Calculated properties

Formula & Symmetry & Method & Result \\
\hline
Ba2FeO3 & C2/c & PBE+U & magnetic moment 0.00 Bohr magnetons per atom \\
orthorhombic Zn2Be & Amm2 & DFT (LDA) & E_f 0.14 eV atom⁻¹ \\